When MnFe2PdB2 [Cmm2] (+1% biaxial strain in the (100) plane) is calculated with PBEsol, the density of states within about 0.4 eV of the Fermi energy is 0.781 states/eV per atom, the spin polarization ratio near the Fermi energy is -2.82 %, the largest local magnetic moment (spin contribution) is 2.074 μB, the strain-induced change in total energy is 2.593 meV per atom and the average in-plane stress (σxx + σyy)/2 (tensile > 0) is 4.299 GPa.

When metallic rhodium is calculated with PBEsol, the bulk modulus is 297 GPa. Measurements on Rh (Fm-3m) find a bulk modulus of 276 GPa (fcc).

When ZrMoN2 [R-3m, no. 166] (at a pressure of 20 GPa) is calculated with r2SCAN, the density of states within about 0.2 eV of the Fermi energy is 0.464 states/eV per atom and the avg. Fermi velocity vF is 5.277 10⁵ m/s.

When SnPbSSe [P3m1, no. 156] is calculated with PBEsol (remark: without LO-TO splitting), the maximum zone-center phonon frequency (no LO-TO splitting) is 198 1/cm.

When RbCr3TaO9 [Pmn21, no. 31] is calculated with PBE+U, the theoretical band gap on the k-point mesh, which may exceed the true gap (0 if below 0.1 eV) is 0.33 eV.

We ran PBEsol on RuCo2Si6 [P-3m1, no. 164] and found that its mean atomic volume is 13.2 Å^3/atom.

We ran r2SCAN on GeSi6C6Sn [R3m, no. 160] (+2% uniaxial strain parallel to [11-20]) and found that its density of states within about 0.4 eV of the Fermi energy is 0.107 states/eV per atom.

We ran PBE on Al4NAs2Sb [R3m, no. 160] and found that its density of states within about 0.2 eV of the Fermi energy is 0.083 states/eV per atom.

When BaCaTi2O6 [P4/mmm, no. 123] (+0.5% uniaxial strain parallel to [110]) is calculated with PBEsol, the strain-induced change in total energy is 0.218 meV per atom and the uniaxial stress (+ tensile, − compressive) is 1.421 GPa.

When GaAl2B2N5 [R3m] is calculated with LDA, the orientationally averaged effective hole mass (harmonic average) is 0.709 mₑ.

When HfWO5 [Pmm2] (-1% biaxial strain in the (001) plane) is calculated with PBEsol, the mean atomic volume is 13.8 Å^3/atom.

We ran GFN1-xTB (tight binding) on GeSi3C3Sn [R3m, no. 160] (+0.5% uniaxial strain parallel to [1-100]) and found that its density of states within about 0.2 eV of the Fermi energy is 0.112 states/eV per atom.